Simulation summary

[r²SCAN] La₂Ni₄GeSi₃ in P-4m2, neutral Si vacancy defect (Vac_Si) (4-fold site), 30-atom cell, chemical potentials of the pure elements: defect formation energy = 1.9 eV
[vdW-DF2] NbV₄W₅(110) surface in P4/mmm, d_slab = 6.5 Å: work function = 5.0 eV
[PBEsol] Rb₂AgNbS₄(100) surface in Fddd, d_slab = 7.3 Å: work function = 3.9 eV
[RPA@r²SCAN] MgGa₂HfO₆ in R3: energy of formation = -2.8 eV/atom
[HSE06] Ta2Pd4Au3 in C2/m, (100) surface, 8.4 Å film: calculated band gap = 0.0 eV
[PBEsol] uranium oxide selenide in P4/nmm, neutral Se vacancy defect (Vac_Se), simulation box of 24 atoms: mean outward shift of the defect site's first shell of neighbours = -0.035 Å, largest shift of a host atom = 0.088 Å
[r²SCAN+rVV10] HfSn4S2Se8 in P3m1, Pb substituting for Sn (site 2 of 4), 1 in 12: calculated widest gap near the Fermi level = 0.523 eV, calculated gap between filled and empty levels = 0.523 eV
[PBEsol] Y₂PdAs₂ in P6₃mc, substitutional Pt on the Pd site (Pt_Pd), 1 out of 8 (remark: doubtful): density of states within about 0.4 eV of the Fermi level = 0.227 states/eV per atom